Simulation summary

Compound; System; Theory; Remark; Smallest Cu-O spacing around the Cu solute [Å]; net atomic charge of the Cu solute (Bader) [e]; Voronoi volume V_V of solute Cu [Å^3]
Cu at the Ir/SiO2 coincidence phase boundary, (111) plane of Ir against the O-terminated (0001) plane of α-quartz SiO2; most favorable segregation site, 1 solute per 0.83 nm², supercell with 13:4 surface cells, rotation angle 13.9°, in-plane strains in SiO2 of -0.4% and -0.4%; r²SCAN; "an idealized interface, with no sites tried inside the SiO2; the partner has distorted"; 1.87; 0.90; 11.5